| Compound | Symmetry | Case | Method | Remark | Result |
|---|---|---|---|---|---|
| Sr2MnCoO6 | P4/mmm, No. 123 | -1% (110) biaxial strain | PET-OMat-S (machine-learned potential) | - | energy relative to the unstrained cell 1.807 meV/atom; mean in-plane stress, positive in tension -2.587 GPa |
| Ga8P3NAs4 | R3m, No. 160 | +1.5% (0001) biaxial strain | r2SCAN+D4 | - | energy relative to the unstrained cell 5.366 meV/atom; mean in-plane stress, positive in tension 2.799 GPa |
| Cs4HgCdTe2 | R-3m, No. 166 | +2% (0001) biaxial strain | DFT (PBE) | - | energy relative to the unstrained cell 2.438 meV/atom; mean in-plane stress, positive in tension 0.438 GPa |
| 1T-HfS2 | P-3m1 | +1.12% shear strain between [1-100] and [11-20] | PBE+D3(BJ) | - | energy relative to the unstrained cell 0.504 meV/atom; shear stress 0.671 GPa |
| PbSn2C3 | P3m1, No. 156 | under uniaxial strain of -3% in the [0001] direction | SevenNet-0 (machine-learned potential) | - | energy relative to the unstrained cell 9.862 meV/atom; uniaxial stress, positive in tension -6.256 GPa |
| Cd5S2SeTe2 | R3m, No. 160 | +2% (0001) biaxial strain, out-of-plane dimension fixed | DFT (PBEsol) | - | energy relative to the unstrained cell 6.780 meV/atom; mean in-plane stress, positive in tension 2.035 GPa |
| In2Ge2O7 | Fd-3m, No. 227 | under uniaxial strain of +1.2% in the [111] direction | MACE-MPA-0 (machine-learned potential) | - | energy relative to the unstrained cell 0.789 meV/atom; uniaxial stress, positive in tension 1.855 GPa |
| TaMn2 Laves phase | - | -1% (10-10) biaxial strain | MACE-MPA-0 (machine-learned potential) | - | energy relative to the unstrained cell 2.206 meV/atom; mean in-plane stress, positive in tension -2.756 GPa |
| CdMnAsCl | R3m, No. 160 | -2% (10-10) biaxial strain | PET-OMat-S (machine-learned potential) | not the ground state | energy relative to the unstrained cell 2.367 meV/atom; mean in-plane stress, positive in tension -0.660 GPa |
| LiZnP | F-43m | +1.5% uniaxial strain along [110] | PET-MAD-S 1.6 (machine-learned potential) | - | energy relative to the unstrained cell 1.516 meV/atom; uniaxial stress, positive in tension 1.999 GPa |
| BaTiO3 | Pm | +1% biaxial strain in the (001) plane | DFT (PBE) | - | energy relative to the unstrained cell 1.621 meV/atom; mean in-plane stress, positive in tension 0.718 GPa |
| ordered Zr0.2Ti0.8N | I4/m, No. 87 | -1% (001) biaxial strain | GFN1-xTB (tight binding) | - | energy relative to the unstrained cell 2.156 meV/atom; mean in-plane stress, positive in tension -4.486 GPa |